| compound | space group | theory | DOS near EF (about ±0.4 eV) [states/eV per atom] |
|---|---|---|---|
| ZrNbSn | I4/mmm | PBEsol | 0.580 |